Simulation summary

Crystal	System	Method	Remark	p-type Schottky barrier height (Fermi level to oxide VBM) [eV]
a stack of amorphous HfO2 between W(110) electrodes with 6.2 more O per nm²	interface 2	LAK	one small model of the interface; the same calculation in HSE06 failed its lab check on electron barriers	3.56